DFT results

Calculations on one impact of a neutral 15 eV He atom on bare W(100) (incident along the normal, on a line that passes 0.81 Å from W at the top and 1.67 Å from W 1.5 Å below the top, slab at 0 K, depths below the host's highest atom, negative above it) with r²SCAN molecular dynamics (remark: one trajectory, not a mean) yield a depth of the projectile (at 0.5 fs) of -3.42 Å, a depth of the projectile (at 2.9 fs) of -2.77 Å, a depth of the projectile (at 5.3 fs) of -2.12 Å, a depth of the projectile (at 7.8 fs) of -1.47 Å, a depth of the projectile (at 10.6 fs) of -0.85 Å and a depth of the projectile (at 11.1 fs) of -0.77 Å.
With LAK on r²SCAN geometries, we obtain for an H atom (neighbours Zn at 1.71 Å (which has 4 O), In at 1.86 Å (5 O); nearest O at 2.43 and 2.66 Å) at interstitial H (charge -1; as H on metal; nearest metals Zn at 1.7 Å, In at 1.9 Å, Zn at 2.6 Å, Zn at 3.4 Å and Ga at 3.4 Å) in InGaZnO4 in the amorphous phase (remark: such values missed their lab check, which had only other elements; a learned potential made the glass; usually not the lowest form at this charge) a quadrupole coupling C_Q of ²H of 0.081 MHz and a field-gradient asymmetry η of 0.07.
With r²SCAN+rVV10, we obtain for a freestanding (111)-oriented HfO2 thin film 5 cation layers thick, cut from the ferroelectric orthorhombic Pca2_1 phase (polar axis: c, biaxial strain: +3%, adsorbates per 48 Å² cell: 1 OH⁻ (positive face) + 1 H⁺ (negative face)) (remark: not checked against measurements; sensitive to the arrangement of H; the k-mesh can miss a band edge) an electron affinity (from the bulk band edge, polarization's positive face) of 2.28 eV and an electron affinity (from the bulk band edge, polarization's negative face) of 1.41 eV.
With HSE06-D3(BJ)//r²SCAN+rVV10, we obtain for the etch step (*O)3SiCl + HF(g) → (*O)3SiF + HCl(g) (HF replacing Cl) on low-cristobalite SiO2(101) surface with 4.9 Cl per 100 Å² (in-plane cell area of 1.63 nm²) (remark: not checked against measurements) an adsorption energy before reaction (negative if bound) of -0.18 eV, a reaction energy (from the separated reactants to the separated products) of -0.42 eV, a reaction energy (from the separated reactants to the adsorbed products, before desorption) of -0.62 eV and a desorption energy of the gaseous product of 0.21 eV.